- ordered Cd0.5Hg0.5Te in P-4m2, #115: GGA-PBEsol (remark: doubtful) lattice thermal conductivity κ_L along c at 300 K 1.891 W/mK